First-principles data

GeSeCl₂ (space group #52) | r²SCAN+rVV10 | n-type DOS effective mass: 1.6 m_e | CB effective density of states at 300 K: 5.3e+19 cm^-3 | CB1–CB2 separation: 0.00 eV | mh: 2.7 m_e | hole DOS effective mass: 6.2 m_e | effective density of states in the valence band at 300 K: 3.9e+20 cm^-3
Bi₂Ba₃F₁₂ (space group #1) | r2SCAN | n-type DOS effective mass: 2.5 m_e | CB effective density of states at 300 K: 9.9e+19 cm^-3 | CB1–CB2 separation: 0.18 eV | mh: 12 m_e | hole DOS effective mass: 8.1 m_e | effective density of states in the valence band at 300 K: 5.8e+20 cm^-3
VTiMg₁₄O₁₆ (space group #123) | r²SCAN+U | n-type DOS effective mass: 0.37 m_e | CB effective density of states at 300 K: 5.7e+18 cm^-3 | spacing of the two lowest conduction bands in the spin channel of the CBM: 0.32 eV | mh: 34 m_e | hole DOS effective mass: 14 m_e | effective density of states in the valence band at 300 K: 1.4e+21 cm^-3
SbF₅ (space group #15) | r²SCAN+rVV10 | n-type DOS effective mass: 0.83 m_e | CB effective density of states at 300 K: 1.9e+19 cm^-3 | CB1–CB2 separation: 1.88 eV | mh: 17 m_e | hole DOS effective mass: 20 m_e | effective density of states in the valence band at 300 K: 2.2e+21 cm^-3
Ba3Sb2 (space group R-3c) | r²SCAN+rVV10 | n-type DOS effective mass: 0.28 m_e | CB effective density of states at 300 K: 3.7e+18 cm^-3 | CB1–CB2 separation: 0.64 eV | mh: 1.7 m_e | hole DOS effective mass: 5.8 m_e | effective density of states in the valence band at 300 K: 3.5e+20 cm^-3
OsNaBr₆ (space group #15) | r²SCAN+rVV10 | n-type DOS effective mass: 3.6 m_e | CB effective density of states at 300 K: 1.7e+20 cm^-3 | spacing of the two lowest conduction bands in the spin channel of the CBM: 0.00 eV | mh: 2.7 m_e | hole DOS effective mass: 4.9 m_e | effective density of states in the valence band at 300 K: 2.7e+20 cm^-3
LiKO (space group #62) | r2SCAN | n-type DOS effective mass: 0.49 m_e | CB effective density of states at 300 K: 8.5e+18 cm^-3 | CB1–CB2 separation: 1.92 eV | mh: 11 m_e | hole DOS effective mass: 19 m_e | effective density of states in the valence band at 300 K: 2.1e+21 cm^-3
C₁₂H₁₁Br₂NO₂ (space group #2) | r²SCAN+rVV10 | n-type DOS effective mass: 9.7 m_e | CB effective density of states at 300 K: 7.6e+20 cm^-3 | CB1–CB2 separation: 0.01 eV | mh: 4.2 m_e | hole DOS effective mass: 5.6 m_e | effective density of states in the valence band at 300 K: 3.3e+20 cm^-3
Al₂YBa₃O₈ (space group #13) | r2SCAN | n-type DOS effective mass: 2.6 m_e | CB effective density of states at 300 K: 1e+20 cm^-3 | spacing of the two lowest conduction bands in the spin channel of the CBM: 0.13 eV | absolute energy difference between the majority- and minority-spin conduction band edges: 3.35 eV | mh: 4.1 m_e | hole DOS effective mass: 6.5 m_e
AlAsSe₄ (space group #15) | r²SCAN+rVV10 | n-type DOS effective mass: 0.76 m_e | CB effective density of states at 300 K: 1.7e+19 cm^-3 | CB1–CB2 separation: 0.90 eV | mh: 2.5 m_e | hole DOS effective mass: 3.9 m_e | effective density of states in the valence band at 300 K: 1.9e+20 cm^-3
CaNbB₂O₆ (space group #148) | r2SCAN | n-type DOS effective mass: 9.0 m_e | CB effective density of states at 300 K: 6.8e+20 cm^-3 | spacing of the two lowest conduction bands in the spin channel of the CBM: 0.04 eV | absolute energy difference between the majority- and minority-spin conduction band edges: 0.38 eV | mh: 13 m_e | hole DOS effective mass: 10 m_e
FrClF₃ (space group #139) | r2SCAN | n-type DOS effective mass: 15 m_e | CB effective density of states at 300 K: 1.5e+21 cm^-3 | CB1–CB2 separation: 0.03 eV | mh: 4.1 m_e | hole DOS effective mass: 13 m_e | effective density of states in the valence band at 300 K: 1.1e+21 cm^-3
C₁₇H₁₇O₅P (space group #4) | r²SCAN+rVV10 | n-type DOS effective mass: 19 m_e | CB effective density of states at 300 K: 2e+21 cm^-3 | CB1–CB2 separation: 0.00 eV | mh: 5.9 m_e | hole DOS effective mass: 5.2 m_e | effective density of states in the valence band at 300 K: 3e+20 cm^-3
BiK₃O₄ (space group #2) | r2SCAN | n-type DOS effective mass: 0.66 m_e | CB effective density of states at 300 K: 1.4e+19 cm^-3 | CB1–CB2 separation: 1.13 eV | mh: 6.1 m_e | hole DOS effective mass: 9.5 m_e | effective density of states in the valence band at 300 K: 7.3e+20 cm^-3
FePO₄ (space group #82) | r²SCAN+U | n-type DOS effective mass: 28 m_e | CB effective density of states at 300 K: 3.8e+21 cm^-3 | spacing of the two lowest conduction bands in the spin channel of the CBM: 0.00 eV | mh: 20 m_e | hole DOS effective mass: 16 m_e | effective density of states in the valence band at 300 K: 1.7e+21 cm^-3
C8H9NO4S (space group P-1) | r²SCAN+rVV10 | n-type DOS effective mass: 7.4 m_e | CB effective density of states at 300 K: 5.1e+20 cm^-3 | CB1–CB2 separation: 0.16 eV | mh: 4.3 m_e | hole DOS effective mass: 5.7 m_e | effective density of states in the valence band at 300 K: 3.4e+20 cm^-3